Computed values

Cu at the Σ9 (221)[1$\bar{1}$0] symmetric tilt boundary in face-centred cubic Rh (dopant on Rh site, 2.31 dopant atoms/nm²) was studied in r2SCAN, where its shortest Cu-Rh contact equals 2.61 Å, its Bader charge q$_{B}$ of the Cu impurity equals 0.25 e and its additional expansion perpendicular to the boundary plane vs. the clean boundary equals -0.03 Å.